## gaseous SnMe3(NH2), name: amidotrimethyltin
ωB97M-V//ωB97X-D3(BJ) results
remark: not checked against measurements
ionization energy without geometry relaxation: 8.88 eV
adiabatic ionization energy: 8.17 eV

## SnH(NH2)⁻ formation through loss of neutral NH2 in DEA to gaseous SnH(NH2)2
CCSD(T)//ωB97X-D3(BJ) results
remark: not checked against measurements
thermochemical threshold at 0 K: 1.02 eV

## gas-phase reaction AsH2Ph → AsH2 + Ph
CCSD(T)//PBE0-D3(BJ) results
remark: not checked against measurements
bond strength as the dissociation enthalpy at T = 298 K: 305.8 kJ/mol

## amorphous InGaZnO4 with a low mass density of 5.53 g cm⁻³, O atom (bonded to 2 Ga and 1 Zn at 1.80 to 2.00 Å), defect-free, quenched sample 2
LAK on r2SCAN geometries results
remark: such values missed their lab check; a learned potential made the glass
C_Q (e²qQ/h) of ¹⁷O: -3.87 MHz

## cubic diamond (C), interstitial Al atom, charge -1
r2SCAN meta-GGA results
smallest eigenvalue of the on-site force-constant matrix of Al: 25.6 eV/Å²
on-site force constant of Al along the intermediate principal axis: 36.0 eV/Å²
largest eigenvalue of the on-site force-constant matrix of Al: 41.7 eV/Å²

## the gas-phase reaction [CdEt2]2 → 2 CdEt2
PBE0-D3(BJ) results
remark: not checked against measurements; the dimer is a loose pair
298 K dissociation enthalpy: 30.0 kJ/mol
reaction entropy at 298 K and 1 bar: 186 J/(mol K)

## Cu (space group Fm-3m), Zr-O pair (Zr on Cu's site and interstitial O), 108-site supercell, 1.97 Å apart, sharing 4 host neighbours, O beside 5 Cu
r2SCAN meta-GGA results
nearest O–Cu separation: 1.95 Å

## BN (space group No. 216), Ru at the B position
HSE06 hybrid DFT results
nearest-neighbor Ru-N distance (charge state +1): 1.82 Å
Ru displacement from the ideal lattice site, charge state +1: 0.02 Å
nearest-neighbor Ru-N distance (charge state 0): 1.85 Å
Ru displacement from the ideal lattice site, charge state 0: 0.11 Å
nearest-neighbor Ru-N distance (charge state -1): 1.87 Å
Ru displacement from the ideal lattice site, charge state -1: 0.05 Å

## isolated neutral C–O diatomic system, lowest electronic state found, relative to the separate atoms
scalar-relativistic CCSD(T) results
remark: not checked against measurements
interaction potential at an internuclear distance of 0.05 Å: 9977.6 eV
interaction potential at an internuclear distance of 0.07 Å: 6395.5 eV
interaction potential at an internuclear distance of 0.1 Å: 3845.6 eV
interaction potential at an internuclear distance of 0.125 Å: 2714.6 eV
interaction potential at an internuclear distance of 0.15 Å: 1994.9 eV
interaction potential at an internuclear distance of 0.2 Å: 1168.8 eV

## reaction Ru(EtCp)(dmpd)* → Ru(CH3C(CH)CHC(CH2)CH3)(EtCp)* + H* on Ru(0001) precovered with 5.0 O per nm², 1.59 nm² cell, dmpd: 2,4-dimethylpentadienyl
optB88-vdW//rev-vdW-DF2 results
remark: the same calculation in rev-vdW-DF2 missed its lab check on clean surfaces' barriers
barrier height from the adsorbed reactant to the transition state: 0.83 eV
coverage-induced shift of the transition-state energy from its clean-surface value, both relative to the gas phase: 0.04 eV

## unsaturated bond on a Ge atom bonded to three other Ge atoms, close to the interface of GeO2 on Ge(111), 1.0 Å into the Ge from interface 1
HSE06 hybrid DFT results
remark: one site in one model; this method failed its lab check on Si and SiC
0/-1 CTL with respect to the VBM of Ge: 0.13 eV
E_CBM(Ge) − ε(0/-1): 0.54 eV
(0/-1) charge transition level above the a-GeO2 VBM: 3.42 eV
depth of the (0/-1) defect level below the conduction band edge of amorphous GeO2: 1.77 eV

## slab model of the antipolar orthorhombic Pbca ZrO2 (001) surface (free-standing, 6 cation layers), indexed on a 10.1 × 5.3 × 5.1 Å cell, bare
r2SCAN on r2SCAN+rVV10 geometries results
remark: not checked against measurements
surface energy (mean of both faces): 1.78 J/m²
energy above the bulk monoclinic (P21/c) polymorph: 530.7 meV per cation
E(parent bulk) − E(monoclinic P21/c bulk): 39.8 meV per cation
abs(E_vac(top face) − E_vac(bottom face)): 0.00 eV

## a free-standing (001) film of 6 cation layers cut from polar orthorhombic (Pca21) HfO2, polar axis c, 1×2 cell, with 2 × (OH⁻ added on the positive face and H⁺ added on the negative face), doped with 2 Al for Hf and 1 O vacancy per 52 Å² cell, dopants in the outermost cation layer at the polarization's negative face
LDA on r2SCAN+rVV10 geometries results
remark: not checked against measurements; sensitive to the arrangement of H
E_vac offset change vs. undoped film (P+ face minus P− face): -0.26 eV

## gas-phase reaction [NbEt5]2 → 2 NbEt5
r2SCAN-D4//PBE0-D3(BJ) results
remark: not checked against measurements; the dimer is a loose pair
298 K dissociation enthalpy: 20.2 kJ/mol

## clean Ge(100)-p(2×2) with buckled dimers, GeCl4 adsorbed, 1.28 nm² cell, gas at 10 Pa
transition-state theory on rev-vdW-DF2//r2SCAN+rVV10 results
remark: this method missed its lab check on desorption
log10 of the equilibrium fractional coverage by the intact molecule at 250 °C, ignoring reactions: -8.6

## the gas-phase dissociative ionization e⁻ + PtO(OH) → Pt(OH)⁺ + O + 2 e⁻
ωB97M-V//ωB97X-D3(BJ) results
remark: not checked against measurements; unsure, as CCSD(T) disagrees
thermochemical threshold at 0 K: 13.18 eV

## clean Si0.5Ge0.5(001)-2×1, reaction GeH4(g) → GeH3* + H* (dissociative adsorption) at the two atoms of one dimer (bare Si and bare Si), 2.46 nm² cell
r2SCAN+rVV10 results
remark: one random arrangement of the alloy
d(Ge–Si) at the TS (bond formed): 2.95 Å
d(H–Si) at the TS (bond formed): 1.60 Å
TS bond length of the Ge–H bond that is cleaved: 1.82 Å
lower bound on the TS imaginary frequency: 235 1/cm

## gas-phase dissociative ionization e⁻ + GaMePh → GaPh⁺ + CH3 + 2 e⁻
PBE0-D3(BJ)//ωB97X-D3(BJ) results
remark: not checked against measurements
thermochemical threshold at 0 K: 8.94 eV

## fluorinated (-111) facet of m-HfO2 (θ_F = 18.3 nm⁻²), O atom (bonded to H and C; donating an H bond to F) of intact adsorbed acetic acid, coverage 0.76 per nm²
r2SCAN+rVV10 results
remark: the surface is metastable, as it has a lower form; a bond of the surface opens
O–H bond length: 1.00 Å
O–C bond length: 1.30 Å
H···acceptor distance of the hydrogen bond donated to F: 1.60 Å
z − z(top heavy atom of the adsorbate-free surface): 1.5 Å

## polar orthorhombic (Pca21) HfO2 with Mg on 6.25% of the cation sites and compensating vacancies on 3.12% of the O sites, stress-free, one quasi-random Hf30Mg2O62 cell
r2SCAN+rVV10 results
density: 10.036 g/cm3
effective polar-mode frequency: 306 1/cm

## GaN, Sr at the Ga position, net spin 2 μB at charge +1 and 1 μB at charge 0
HISS results
remark: from an extrapolated curve; such barriers missed their lab check, and real ones can be far lower
classical electron trapping barrier from configuration-coordinate potential energy curves, defect charge +1 before capture: 2.19 eV

## Be-doped polar orthorhombic ZrO2 (Pca2₁) with Be on 3.12% of cation sites and charge-compensating vacancies on 1.56% of O sites, (111) film at +2% biaxial strain, one quasi-random Zr31BeO63 cell
r2SCAN+rVV10 results
average Born effective charge of Be: 1.97 e
average Born effective charge of Zr: 5.35 e
average Born effective charge of O: -2.66 e

## gas-phase dissociative ionization e⁻ + NbEtF4 → NbEtF3 + F⁺ + 2 e⁻
PBE0-D3(BJ)//ωB97X-D3(BJ) results
remark: not checked against measurements
thermochemical threshold at 0 K: 22.67 eV

## gas-phase oxidative addition Pt(CH3)2(cod) + SiH2Cl2 → PtH(SiHCl2)(CH3)2(cod), cod: 1,5-cyclooctadiene
ωB97M-V//ωB97X-D3(BJ) results
Eckart-barrier tunneling enhancement factor at the highest saddle point at 100 °C: 1
Eckart-barrier tunneling enhancement factor at the highest saddle point at 200 °C: 1
Eckart-barrier tunneling enhancement factor at the highest saddle point at 300 °C: 1
Eckart-barrier tunneling enhancement factor at the highest saddle point at 400 °C: 1